Simulation summary

* CaMgYZn, (110) film, about 10 Å thick, with Sc for the outermost Ca: HSE06 hybrid DFT (remark: doubtful: this k-mesh is coarse for a metal) electron work function 3.31 eV
* NbMo4 in Fmmm, (010) surface, 6.7 Å film: DFT-LDA electron work function 4.61 eV
* AuCaInMg, (110) thin film, about 12 Å thick (on the ordered crystal's own axes), with Al for the outermost In: r2SCAN meta-GGA electron work function 3.89 eV
* AuMoTi2 in Fm-3m, (1 1 0) facet, 4.5 Å film: HSE06 hybrid DFT electron work function 4.39 eV
* LaAuZn2Si in Imm2, (010) surface, 12.7 Å film: r2SCAN+SOC electron work function 3.73 eV
* BiIn2Sr, (100) thin film, about 10 Å thick (on the ordered crystal's own axes), with Al for the outermost In: TM electron work function 3.90 eV
* ordered IrIn0.2Ga0.8 in P4/mmm, (1 1 0) facet, 8.5 Å film: vdW-DF2 electron work function 4.93 eV
* CuNbPt in P-6m2, (11-20) facet, 4.3 Å film: r2SCAN+SOC electron work function 4.88 eV
* Rh3Ni4 in I4/mmm, (001) surface, 12.2 Å film: DFT-LDA (remark: doubtful) electron work function 5.37 eV
* In4ScY3 in P4/mmm, (1 1 0) facet, 5.1 Å film: AM05 electron work function 2.97 eV
* AlCoIr2 in P3m1, (11-20) facet, 4.1 Å film: GGA-PBEsol electron work function 4.59 eV
* AgAl2Au2Mg in P-3m1, (11-20) facet, 9.0 Å film: DFT-LDA electron work function 4.77 eV